First-principles data

titanium zinc nitride Ti2ZnN in P6_3/mmc
functional: r2SCAN+SOC
density of states within about 0.4 eV of the Fermi energy: 0.494 states/eV per atom

La6BiAs3Te2 in P-1, lutetium replacing lanthanum (Lu_La) (next to 3 As, 2 Bi and 1 Te), 1 of 18 replaced
functional: hybrid DFT (HSE06)
density of states within about 0.4 eV of the Fermi energy: 0.310 states/eV per atom

MgIn7 in Fm-3m, neutral Mg-on-In antisite (next to 12 In), 32-atom cell
functional: DFT (r2SCAN)
remark: doubtful
density of states within about 0.4 eV of the Fermi energy: 0.471 states/eV per atom

scandium sulfide Sc5S6 in C2/m, indium replacing scandium (In_Sc) (site 3 of 3), 1 of 15 replaced
functional: hybrid DFT (HSE06)
density of states within about 0.4 eV of the Fermi energy: 0.310 states/eV per atom